Within DFT-PBEsol, Rb2CuNiCl6 (space group P-3m1) (under biaxial strain of +1% in the (0001) plane) (remark: doubtful) is found to have a volume of 24.0 Å³/atom.
ordered Ga0.75Al0.125In0.125As0.875Sb0.125 (space group Cm) ([001] axis strained uniaxially by -1.5%) was studied in DFT-r2SCAN, where its hole mass (harmonic mean over directions) equals 0.151 m_e, its energy relative to the unstrained cell equals 1.987 meV/atom and its uniaxial stress, positive in tension equals -1.686 GPa.
Within DFT (LDA), SnSiO4 (space group Cmmm) is found to have a shear modulus (Hill average) of 133.7 GPa, a Young's modulus (Hill average) of 342.7 GPa, a Poisson's ratio (Hill average) of 0.282, a longitudinal speed of sound in a polycrystal of 8.589 km/s and a transverse speed of sound in a polycrystal of 4.736 km/s.
AgAsSe (space group P21/m) was studied in SevenNet-0 (machine-learned potential) (remark: doubtful: it relaxed to a cell whose proportions differ from the given one's by over 8%), where its volume equals 22.6 Å³/atom.
Ge5S2SeTe2 (space group R-3m) was studied in DFT-r2SCAN, where its lattice constant a equals 4.019 Å, its lattice constant c equals 48.91 Å, its density equals 5.545 g/cm³ and its mean distance to the nearest neighbour equals 2.806 Å.
Within DFT-PBEsol, GeS2 (space group I-42d) (+2% biaxial strain in the (100) plane) is found to have an energy relative to the unstrained cell of 2.520 meV/atom and a mean in-plane stress, positive in tension of 1.075 GPa.
Ba2HfOS3 (space group Immm) was studied in DFT-PBEsol, where its formation energy equals -2.37 eV/atom.
Cu2ZnGeS2Te2 (space group C2) (under biaxial strain of -1.2% in the (001) plane) was studied in DFT-r2SCAN, where its energy relative to the unstrained cell equals 2.173 meV/atom and its mean in-plane stress, positive in tension equals -1.310 GPa.
MgCd5S3Te3 (space group P3m1) (on the lattice of MgHg5S3Te3) was studied in PET-OMAD-S (machine-learned potential), where its elastic constant C44 equals 10.09 GPa, its Poisson's ratio (Hill average) equals 0.362, its longitudinal speed of sound in a polycrystal equals 3.479 km/s, its transverse speed of sound in a polycrystal equals 1.619 km/s and its elastic Debye temperature equals 175.6 K.
ZnAl2SnN4 (space group Pm) was studied in DFT-r2SCAN, where its electron effective mass equals 0.20 m_e.
Ti4CoCu8Al3 (space group P4/mmm) (under an applied pressure of 8 GPa) was studied in DFT-PBEsol, where its volume equals 12.5 Å³/atom.
W2RuPt9 (space group P4/mmm) was studied in PET-OMat-S (machine-learned potential) (remark: without LO-TO splitting), where its highest zone-center phonon equals 169 cm-1.